{"formula": "surface reaction Ru(acac)3(ads) → Ru(acac)2(ads) + acac(ads) on Ru(0001) at an initial O coverage of 5.0 nm⁻²", "case": "1.59 nm² cell, acac: acetylacetonate", "xc": "optB88-vdW//rev-vdW-DF2", "remark": "the same calculation in rev-vdW-DF2 missed its lab check on clean surfaces' barriers; the barrier may be far too high, as the path may not begin at the reactant's lowest pose; DFT didn't follow the whole path; the clean surface's value is doubtful", "change in transition-state energy from the clean surface, with both energies relative to the gas [eV]": 1.30}